InGaSe₂ (space group R3m), +2% equibiaxial strain in (0001) | PBE+D3(BJ) | lattice constant a 3.974 Å | lattice constant c 24.02 Å | density 5.193 g/cm³ | mean distance to the nearest neighbour 2.588 Å | shortest distance from Se to its first shell of neighbours 2.540 Å | longest distance from Se to its first shell of neighbours 2.647 Å
In₂Al₄NP₅ (space group Cm), under uniaxial strain of -0.75% in the [100] direction | r2SCAN | lattice constant a 19.94 Å | lattice constant b 3.837 Å | lattice constant c 6.655 Å | density 3.487 g/cm³ | mean distance to the nearest neighbour 2.251 Å | shortest distance from In to its first shell of neighbours 2.227 Å
21R-SiC (space group R3m) | PBE | lattice constant a 3.095 Å | lattice constant c 53.15 Å | density 3.171 g/cm³ | mean distance to the nearest neighbour 1.895 Å | shortest distance from Si to another atom 1.894 Å [experimental value: a = 3.08, c = 52.89 Å (21R); SiC (hexagonal, P63mc): density 3.17 g/cm³ (single crystal)]
InSc₃N₄ (space group Pmm2), +2% equibiaxial strain in (001) | r2SCAN | lattice constant a 3.801 Å | lattice constant b 4.643 Å | lattice constant c 6.318 Å | density 4.552 g/cm³ | mean distance to the nearest neighbour 2.132 Å | shortest distance from Sc to its first shell of neighbours 2.089 Å
W₂SeTe₃ (space group P3m1), +2.4% equibiaxial strain in (0001) | rVV10 | lattice constant a 3.618 Å | lattice constant c 13.82 Å | density 8.792 g/cm³ | mean distance to the nearest neighbour 2.725 Å | shortest distance from Se to its first shell of neighbours 2.626 Å | longest distance from Se to its first shell of neighbours 2.626 Å
tungsten trioxide (space group P4̄2₁m), +1.5% equibiaxial strain in (001) | PBE | lattice constant a 7.749 Å | lattice constant c 3.839 Å | density 6.680 g/cm³ | mean distance to the nearest neighbour 1.800 Å | shortest distance from W to its first shell of neighbours 1.796 Å | longest distance from W to its first shell of neighbours 2.103 Å [experimental value: unstrained WO3 (P21/c): density 7.16 g/cm³]
TaSiC₂ (space group P3m1), +1% equibiaxial strain in (0001) | PBEsol | lattice constant a 3.245 Å | lattice constant c 16.20 Å | density 7.856 g/cm³ | mean distance to the nearest neighbour 1.963 Å | shortest distance from C to its first shell of neighbours 1.877 Å | longest distance from C to its first shell of neighbours 2.128 Å
CuIn₂GeO₆ (space group P6̄m2) | r2SCAN | lattice constant a 3.437 Å | lattice constant c 11.46 Å | density 6.544 g/cm³ | mean distance to the nearest neighbour 1.948 Å
Si₃Al (space group I4/mmm), at 8 GPa | PBE | lattice constant a 3.822 Å | lattice constant c 7.539 Å | density 3.354 g/cm³ | mean distance to the nearest neighbour 2.684 Å | mean distance from the Si site to its 12 nearest neighbours 2.690 Å
Ir₂PtNiSi₄ (space group Pm), -3% equibiaxial strain in (001) | PBEsol | lattice constant a 5.158 Å | lattice constant b 3.387 Å | lattice constant c 6.156 Å | density 11.59 g/cm³ | mean distance to the nearest neighbour 2.361 Å | shortest distance from Si to its first shell of neighbours 2.326 Å
TiPbS₂Se₂ (space group P3m1), +1.5% equibiaxial strain in (0001) | rev-vdW-DF2 | lattice constant a 3.737 Å | lattice constant c 11.67 Å | density 5.612 g/cm³ | mean distance to the nearest neighbour 2.626 Å | shortest distance from Ti to its first shell of neighbours 2.473 Å | longest distance from Ti to its first shell of neighbours 2.636 Å
CdZnS₂ (space group P3m1), -1% equibiaxial strain in (112̄0) | PBEsol | lattice constant a 3.919 Å | lattice constant c 6.467 Å | density 4.624 g/cm³ | mean distance to the nearest neighbour 2.363 Å | shortest distance from Cd to its first shell of neighbours 2.477 Å | longest distance from Cd to its first shell of neighbours 2.502 Å
Ge3SO6 (space group Cmcm), at 2 GPa | rev-vdW-DF2 | lattice constant a 9.763 Å | lattice constant b 10.62 Å | lattice constant c 5.466 Å | density 4.057 g/cm³ | mean distance to the nearest neighbour 1.759 Å | shortest distance from Ge to its first shell of neighbours 1.988 Å
cubic perovskite strontium titanate, under uniaxial strain of -3% in the [111] direction | LDA | lattice constant a 3.844 Å | density 5.369 g/cm³ | mean distance to the nearest neighbour 2.074 Å | shortest distance from O to its first shell of neighbours 1.922 Å | longest distance from O to its first shell of neighbours 1.922 Å | mean transverse strain 0.793 % [experimental value: unstrained SrTiO3 (Pm-3m): density 5.13 g/cm³ (specific gravity); unstrained SrTiO3 (perovskite, Pm-3m): a = 3.905 Å (298 K, cubic or pseudocubic cell)]
MgCd₂ZnSe₄ (space group I4̄), -1.2% equibiaxial strain in (001) | PBE | lattice constant a 5.959 Å | lattice constant c 12.23 Å | density 4.821 g/cm³ | mean distance to the nearest neighbour 2.546 Å | shortest distance from Mg to its first shell of neighbours 2.584 Å | longest distance from Mg to its first shell of neighbours 2.584 Å
VFeC (space group P3m1), +1.6% uniaxial strain along [0001] | PBEsol | lattice constant a 2.844 Å | lattice constant c 4.233 Å | density 6.653 g/cm³ | mean distance to the nearest neighbour 1.931 Å | shortest distance from C to its first shell of neighbours 1.898 Å | longest distance from C to its first shell of neighbours 1.996 Å
copper(I) tetrabromoaluminate (space group Cmmm) | PBE+D3(BJ) | lattice constant a 8.356 Å | lattice constant b 9.471 Å | lattice constant c 3.720 Å | density 4.628 g/cm³ | mean distance to the nearest neighbour 2.515 Å
Y₃CrB₇ (space group Cmcm) | PBE | lattice constant a 3.441 Å | lattice constant b 15.82 Å | lattice constant c 9.349 Å
SbTaS4 (space group Cm), at 1.5 GPa | PBE+D3(BJ) | lattice constant a 11.71 Å | lattice constant b 3.408 Å | lattice constant c 6.286 Å | density 5.808 g/cm³ | mean distance to the nearest neighbour 2.475 Å | shortest distance from Ta to its first shell of neighbours 2.401 Å
AgBiO₂ (space group P6₃/mmc) | PBE | lattice constant a 3.696 Å | lattice constant c 12.81 Å | density 7.642 g/cm³ | mean distance to the nearest neighbour 2.158 Å
V4CuAs (space group P4/mcc) | PBE | lattice constant a 5.736 Å | lattice constant c 5.032 Å
Co₂PSb (space group P6̄m2) | PBEsol | lattice constant a 3.557 Å | lattice constant c 5.077 Å | density 8.079 g/cm³ | mean distance to the nearest neighbour 2.356 Å
BaMnSb₂ (space group I4/mmm) | PBE | lattice constant a 4.467 Å | lattice constant c 24.64 Å | density 5.887 g/cm³ | mean distance to the nearest neighbour 3.056 Å [experimental value: a = 4.53, c = 24.34 Å (D023)]
zinc tin nitride (space group P6̄m2), under uniaxial strain of +1% in the [11̄00] direction | PBEsol | lattice constant a 3.653 Å | lattice constant c 4.478 Å | density 6.859 g/cm³ | mean distance to the nearest neighbour 2.100 Å | shortest distance from Zn to its first shell of neighbours 2.100 Å | longest distance from Zn to its first shell of neighbours 2.239 Å